Simulation summary

crystal; space group; case; theory; remark; result
Pd2AuBi; Pmma, no. 51; -; r2SCAN+rVV10; -; "elastic shear modulus 25 GPa; Young's modulus 70 GPa"
K2Ni12As7; P-6, no. 174; (10-10) surface; RPBE; -; RPBE Ead(CO) -1.49 eV
Sc6GeTe5; P-62m; -; DFT-r2SCAN; -; "elastic shear modulus 42 GPa; Young's modulus 104 GPa"
V2Fe3Pt3; P4/mmm, no. 123; (1 0 4) surface, slab: large; learned potential, on a structure that it relaxed and DFT didn't; -; E_ads(O) from an ML potential on its own relaxed geometry without DFT relaxation -1.25 eV
Fe3Pd; Fm-3m, no. 225; double counting: fixed, kelvin: 600; r2SCAN+DMFT at 600 K with a fixed double counting; -; magnetic-ion contribution to the states at the poorer edge of the DMFT gap (0 if there is no gap or a wide band sets it) 0.00 %
Pt7CdGe2; I4/mmm, no. 139; (1 1 6) surface; DFT-r2SCAN; -; specific surface energy 1.4 J m-2
CaAu3Sn2; Pnma, no. 62; -; DFT-r2SCAN; -; volume 24 Å^3/atom
Nd5AlSe4; I4/m, no. 87; -; r2SCAN+rVV10; -; "ρ 6.49 g cm⁻³; energy relative to competing phases 1 meV/atom; DOS(EF) 0.34 per eV per atom"
ZnMnSi2O6; C2/c, no. 15; -; DFT-HSE06; the magnetic order is undecided; "maximum on-site magnetic moment 4.22 μB; saturation magnetization 0.00 T; magnetic energy difference ΔE = E_other − EFM (lowest-energy other order) -1 meV per magnetic atom"
CsSbI4; C2/c, no. 15; (0 1 0) surface; the study of adsorption in HSE06+D4 (starting from r2SCAN+rVV10's structures); -; E_ads of CO (HSE06+D4) -0.22 eV
IrGe; Pnma, no. 62; (0 1 1) surface; DFT-PBEsol; -; specific surface energy 1.5 J m-2
Ti4P3; I-43d, no. 220; -; DFT-r2SCAN; -; "crystal elongation from the Wulff construction 1; ECS flatness 1; Wulff-shape surface energy Σγ_hkl A_hkl/ΣA_hkl 1.61 J m-2; energy of formation of a 5 nm nanocrystal -1.065 eV/atom; equilibrium morphology sphericity 0.97"